Calculated properties

According to harmonic transition-state theory on rev-vdW-DF2, the decomposition of surface-bound CHCO to surface-bound CHC and oxygen adatom on Rh(111) (remark: this method missed its lab check on barriers) has a log10 of the forward rate constant in s⁻¹ (200 °C) of -6.8, a log10 of the forward rate constant in s⁻¹ (300 °C) of -3.4, a log10 of the forward rate constant in s⁻¹ (400 °C) of -1.1 and a log10 of the backward rate constant in s⁻¹ (300 °C, per site at unit coverages) of -1.2. According to harmonic transition-state theory on rev-vdW-DF2, SiHN(C(CH3)(NCH3))(CH3)* → Me-amd* + SiH* on the Ni(111) surface (Me-amd: N,N'-dimethylacetamidinate) (remark: this method missed its lab check on barriers) has a log10 of the forward rate constant in s⁻¹ (200 °C) of 11.0, a log10 of the forward rate constant in s⁻¹ (300 °C) of 11.4, a log10 of the forward rate constant in s⁻¹ (400 °C) of 11.6 and a log10 of the backward rate constant in s⁻¹ (300 °C, per site at unit coverages) of 10.3. At the harmonic transition-state theory on optB88-vdW//rev-vdW-DF2 level, the decomposition of surface-bound SiH3Cl to surface-bound SiH3 and chlorine adatom on Mo(111) (remark: the same calculation in rev-vdW-DF2 missed its lab check on barriers; it probably has a faster way to split) shows a log10 of the forward rate constant in s⁻¹ (200 °C) of 11.9, a log10 of the forward rate constant in s⁻¹ (300 °C) of 12.0, a log10 of the forward rate constant in s⁻¹ (400 °C) of 12.1, a log10 of the backward rate constant in s⁻¹ (300 °C, per site at unit coverages) of -4.2 and a log10 of the reaction probability per collision from the gas (300 °C) of 0.0. At the harmonic transition-state theory on RPBE//rev-vdW-DF2 level, the loss of one I atom from adsorbed Al(C2H5)2I to the Al/Sc-terminated Al3Sc(111) surface, leaving Al(C2H5)2* and I* (remark: an adsorbate has partly split; no saddle, as the path falls straight to the products) shows a log10 of the forward rate constant in s⁻¹ (200 °C) of 11.9, a log10 of the forward rate constant in s⁻¹ (300 °C) of 12.0 and a log10 of the forward rate constant in s⁻¹ (400 °C) of 12.0. At the harmonic transition-state theory on rev-vdW-DF2 level, the reaction Ni(CH3NC(CH3)NCH2)* → Ni* + CH3NC(CH3)NCH2* on Ni-terminated δ-Ni2Si(100) (axes b < a < c) (remark: this method missed its lab check on barriers) shows a log10 of the forward rate constant in s⁻¹ (200 °C) of 9.4, a log10 of the forward rate constant in s⁻¹ (300 °C) of 10.0, a log10 of the forward rate constant in s⁻¹ (400 °C) of 10.5 and a log10 of the backward rate constant in s⁻¹ (300 °C, per site at unit coverages) of 9.7. At the harmonic transition-state theory on RPBE//rev-vdW-DF2 level, c-[C(CHC)CCCHCH]* → CCHCHC(C)CHC* on Ru(0001) shows a log10 of the forward rate constant in s⁻¹ (200 °C) of 12.8, a log10 of the forward rate constant in s⁻¹ (300 °C) of 13.1, a log10 of the forward rate constant in s⁻¹ (400 °C) of 13.1 and a log10 of the backward rate constant in s⁻¹ (300 °C) of 5.6. According to harmonic transition-state theory on optB88-vdW//rev-vdW-DF2, the reaction CH3CHCH2* → CH3CHCH* + H* on Si-terminated IrSi(011) (axes b < a < c) (remark: the same calculation in rev-vdW-DF2 missed its lab check on barriers) has a log10 of the forward rate constant in s⁻¹ (200 °C) of 5.6, a log10 of the forward rate constant in s⁻¹ (300 °C) of 6.9, a log10 of the forward rate constant in s⁻¹ (400 °C) of 7.8, a log10 of the backward rate constant in s⁻¹ (300 °C, per site at unit coverages) of 8.8 and a log10 of the reaction probability per collision from the gas (300 °C) of -2.0. At the harmonic transition-state theory on r²SCAN+rVV10//rev-vdW-DF2 level, Si3H8* → SiH3SiHSiH3* + H* on Si-terminated C54-TiSi2(111) (8.8 preadsorbed Si/nm²) (cell cross-section 1.36 nm^2) (remark: the same calculation in rev-vdW-DF2 missed its lab check on clean surfaces' barriers) shows a log10 of the forward rate constant in s⁻¹ (200 °C) of 4.2, a log10 of the forward rate constant in s⁻¹ (300 °C) of 5.5, a log10 of the forward rate constant in s⁻¹ (400 °C) of 6.5, a log10 of the backward rate constant in s⁻¹ (300 °C, per site at unit coverages) of -1.8 and a log10 of the reaction probability per collision from the gas (300 °C) of -7.2. At the harmonic transition-state theory on optB88-vdW//rev-vdW-DF2 level, the dissociation of adsorbed Mo(NH)(CO) into adsorbed MoN(CO) and H on Mo/N-terminated β-Mo2N(001) (remark: the same calculation in rev-vdW-DF2 missed its lab check on barriers) shows a log10 of the forward rate constant in s⁻¹ (200 °C) of 0.8, a log10 of the forward rate constant in s⁻¹ (300 °C) of 3.0, a log10 of the forward rate constant in s⁻¹ (400 °C) of 4.6 and a log10 of the backward rate constant in s⁻¹ (300 °C, per site at unit coverages) of 3.4. According to harmonic transition-state theory on r²SCAN+rVV10//rev-vdW-DF2, the dissociation of MoO(OH)* into MoO2* and H* on Si-terminated hexagonal MoSi2(10-11) (remark: the same calculation in rev-vdW-DF2 missed its lab check on barriers) has a log10 of the forward rate constant in s⁻¹ (200 °C) of 7.3, a log10 of the forward rate constant in s⁻¹ (300 °C) of 8.3, a log10 of the forward rate constant in s⁻¹ (400 °C) of 9.0 and a log10 of the backward rate constant in s⁻¹ (300 °C, per site at unit coverages) of 4.0. At the harmonic transition-state theory on RPBE//rev-vdW-DF2 level, the reaction CHNH* → CNH* + H* on Cu(111) shows a log10 of the forward rate constant in s⁻¹ (200 °C) of 6.7, a log10 of the forward rate constant in s⁻¹ (300 °C) of 8.0, a log10 of the forward rate constant in s⁻¹ (400 °C) of 8.8 and a log10 of the backward rate constant in s⁻¹ (300 °C, per site at unit coverages) of 5.9. According to harmonic transition-state theory on rev-vdW-DF2, the reaction TaI5* → TaI4* + I* on Al-terminated Al3Ta(110) (remark: this method missed its lab check on barriers) has a log10 of the forward rate constant in s⁻¹ (200 °C) of 11.3, a log10 of the forward rate constant in s⁻¹ (300 °C) of 11.5, a log10 of the forward rate constant in s⁻¹ (400 °C) of 11.7, a log10 of the backward rate constant in s⁻¹ (300 °C, per site at unit coverages) of -0.8 and a log10 of the reaction probability per collision from the gas (300 °C) of 0.0. According to harmonic transition-state theory on rev-vdW-DF2, the reaction CH3C(O)2CHC(CH3)O* → acac* + O* on Ir(211) (acac: acetylacetonate) (remark: this method missed its lab check on barriers) has a log10 of the forward rate constant in s⁻¹ (200 °C) of 10.6, a log10 of the forward rate constant in s⁻¹ (300 °C) of 11.1, a log10 of the forward rate constant in s⁻¹ (400 °C) of 11.4 and a log10 of the backward rate constant in s⁻¹ (300 °C, per site at unit coverages) of -0.7. At the harmonic transition-state theory on r²SCAN+rVV10//rev-vdW-DF2 level, CH3CHCHC(a) → CH2CHCHC(a) + H(a) on the Al-terminated (100) face of RuAl (remark: the same calculation in rev-vdW-DF2 missed its lab check on barriers; the barrier may be too low, as DFT didn't follow the whole path) shows a log10 of the forward rate constant in s⁻¹ (200 °C) of -0.7, a log10 of the forward rate constant in s⁻¹ (300 °C) of 1.6, a log10 of the forward rate constant in s⁻¹ (400 °C) of 3.3 and a log10 of the backward rate constant in s⁻¹ (300 °C, per site at unit coverages) of 6.1. At the harmonic transition-state theory on RPBE//rev-vdW-DF2 level, the loss of one H atom from adsorbed COOH to the Co/Si-terminated CoSi2(110) surface, leaving CO2* and H* shows a log10 of the forward rate constant in s⁻¹ (200 °C) of 3.7, a log10 of the forward rate constant in s⁻¹ (300 °C) of 5.3, a log10 of the forward rate constant in s⁻¹ (400 °C) of 6.5 and a log10 of the backward rate constant in s⁻¹ (300 °C, per site at unit coverages) of 6.0. According to harmonic transition-state theory on RPBE//rev-vdW-DF2, the reaction CHNCH* → HCN* + CH* on Al/Co-terminated CoAl(110) has a log10 of the forward rate constant in s⁻¹ (200 °C) of 9.8, a log10 of the forward rate constant in s⁻¹ (300 °C) of 10.5, a log10 of the forward rate constant in s⁻¹ (400 °C) of 11.0 and a log10 of the backward rate constant in s⁻¹ (300 °C, per site at unit coverages) of -2.2. According to harmonic transition-state theory on optB88-vdW//rev-vdW-DF2, the decomposition of adsorbed SiH2N(C(CH3)(NCH(CH3)2))(CH(CH3)2) to adsorbed SiHN(C(CH3)(NCH(CH3)2))(CH(CH3)2) and an adsorbed hydrogen atom on the silicon-terminated (111) surface of NiSi2 (remark: the same calculation in rev-vdW-DF2 missed its lab check on barriers) has a log10 of the forward rate constant in s⁻¹ (200 °C) of 6.1, a log10 of the forward rate constant in s⁻¹ (300 °C) of 7.4, a log10 of the forward rate constant in s⁻¹ (400 °C) of 8.3 and a log10 of the backward rate constant in s⁻¹ (300 °C, per site at unit coverages) of 7.7. At the harmonic transition-state theory on RPBE//rev-vdW-DF2 level, the reaction CHCHCO* → CCHCO* + H* on Co(0001) shows a log10 of the forward rate constant in s⁻¹ (200 °C) of 7.5, a log10 of the forward rate constant in s⁻¹ (300 °C) of 8.5, a log10 of the forward rate constant in s⁻¹ (400 °C) of 9.2 and a log10 of the backward rate constant in s⁻¹ (300 °C, per site at unit coverages) of 8.8. At the harmonic transition-state theory on RPBE//rev-vdW-DF2 level, the reaction Ru(dmbd)(CO)2* → Ru(dmbd)(CO)* + CO* on Ru/Si-terminated CsCl-type RuSi(110) (dmbd: 2,3-dimethylbutadiene) shows a log10 of the forward rate constant in s⁻¹ (200 °C) of 10.7, a log10 of the forward rate constant in s⁻¹ (300 °C) of 11.0, a log10 of the forward rate constant in s⁻¹ (400 °C) of 11.3 and a log10 of the backward rate constant in s⁻¹ (300 °C, per site at unit coverages) of 4.2. At the harmonic transition-state theory on rev-vdW-DF2 level, the reaction cyclo[CH(SiCl)CHCHCHCH]* → (Cp)* + SiCl* on Si-terminated ZrSi2(021) (axes c < a < b) (remark: this method missed its lab check on barriers) shows a log10 of the forward rate constant in s⁻¹ (200 °C) of 11.1, a log10 of the forward rate constant in s⁻¹ (300 °C) of 11.6, a log10 of the forward rate constant in s⁻¹ (400 °C) of 12.0 and a log10 of the backward rate constant in s⁻¹ (300 °C, per site at unit coverages) of 5.2. According to harmonic transition-state theory on optB88-vdW//rev-vdW-DF2, the reaction RhH* → Rh* + H* on Si-terminated MnP-type RhSi(011) (axes b < a < c) (remark: the same calculation in rev-vdW-DF2 missed its lab check on barriers) has a log10 of the forward rate constant in s⁻¹ (200 °C) of 6.9, a log10 of the forward rate constant in s⁻¹ (300 °C) of 8.0, a log10 of the forward rate constant in s⁻¹ (400 °C) of 8.8 and a log10 of the backward rate constant in s⁻¹ (300 °C, per site at unit coverages) of 9.1. At the harmonic transition-state theory on RPBE//rev-vdW-DF2 level, the reaction cyclo[CH(SiH3)CHCHCHCH]* → cyclo[CH(SiH2)CHCHCHCH]* + H* on Si-terminated TiSi(210) (axes b < c < a) shows a log10 of the forward rate constant in s⁻¹ (200 °C) of 9.9, a log10 of the forward rate constant in s⁻¹ (300 °C) of 10.5, a log10 of the forward rate constant in s⁻¹ (400 °C) of 10.9, a log10 of the backward rate constant in s⁻¹ (300 °C, per site at unit coverages) of 10.1 and a log10 of the reaction probability per collision from the gas (300 °C) of -5.4. According to harmonic transition-state theory on optB88-vdW//rev-vdW-DF2, the reaction cyclo[C(CHCH3)CHCHCHCH]* → cyclo[C(CCH3)CHCHCHCH]* + H* on Al/Ni-terminated NiAl(110) (remark: the same calculation in rev-vdW-DF2 missed its lab check on barriers) has a log10 of the forward rate constant in s⁻¹ (200 °C) of 2.7, a log10 of the forward rate constant in s⁻¹ (300 °C) of 4.6, a log10 of the forward rate constant in s⁻¹ (400 °C) of 5.9, a log10 of the backward rate constant in s⁻¹ (300 °C, per site at unit coverages) of 8.2 and a log10 of the reaction probability per collision from the gas (300 °C) of -3.2.